First-principles data

compound; system; theory; remark; vertical ionization energy from occupied level 6 (counted from the HOMO, degenerate levels as one) [eV]; vertical ionization energy from occupied level 7 (counted from the HOMO, degenerate levels as one) [eV]
gaseous HOBr; name: hypobromous acid; G0W0@ωB97X-D3(BJ)//ωB97X-D3(BJ); not checked against measurements; 24.7; 32.5